{"compound": "the reaction Mo((CH3)3CN)2(N(CH3)2)2* → Mo((CH3)3CN)(N(CH3)2)2* + (CH3)3CN* on Mo(321)", "method": "harmonic transition-state theory on rev-vdW-DF2", "remark": "this method missed its lab check on barriers; no saddle was found on the path", "log₁₀ of the forward rate constant k_f (s⁻¹) at 200 °C": 10.6, "log₁₀ of the forward rate constant k_f (s⁻¹) at 300 °C": 11.0, "log₁₀ of the forward rate constant k_f (s⁻¹) at 400 °C": 11.2, "log10(k_rev/s⁻¹) at 300 °C, per site at unit coverages": -8.9, "log₁₀ of the surface reaction probability per collision from the gas phase at 300 °C": 0.0}
{"compound": "C–C bond cleavage in star-shaped C4* to give CCC* + C* on the Si-terminated TaSi2(10-12) surface", "system": "star-C4: three bare carbon atoms around a fourth", "method": "harmonic transition-state theory on rev-vdW-DF2", "remark": "this method missed its lab check on barriers; the surface itself rearranges", "log₁₀ of the forward rate constant k_f (s⁻¹) at 200 °C": 4.4, "log₁₀ of the forward rate constant k_f (s⁻¹) at 300 °C": 6.0, "log₁₀ of the forward rate constant k_f (s⁻¹) at 400 °C": 7.1}
{"compound": "AlH(CH3)I(ads) → Al(CH3)I(ads) + H(ads) on Al-terminated θ-phase CuAl2(001)", "method": "harmonic transition-state theory on rev-vdW-DF2", "remark": "this method missed its lab check on barriers", "log₁₀ of the forward rate constant k_f (s⁻¹) at 200 °C": 8.4, "log₁₀ of the forward rate constant k_f (s⁻¹) at 300 °C": 9.2, "log₁₀ of the forward rate constant k_f (s⁻¹) at 400 °C": 9.8, "log10(k_rev/s⁻¹) at 300 °C, per site at unit coverages": 10.7, "log₁₀ of the surface reaction probability per collision from the gas phase at 300 °C": 0.0}
{"compound": "*CHICO + *O → *CICO + *OH on Ru(0001)", "method": "harmonic transition-state theory on rev-vdW-DF2", "remark": "this method missed its lab check on barriers; further bonds break past the saddle", "log₁₀(k_1/s⁻¹), forward step, per site with θ = 1 for each adsorbed reactant, T = 200 °C": -30.0, "log₁₀(k_1/s⁻¹), forward step, per site with θ = 1 for each adsorbed reactant, T = 300 °C": -22.0, "log₁₀(k_1/s⁻¹), forward step, per site with θ = 1 for each adsorbed reactant, T = 400 °C": -16.4}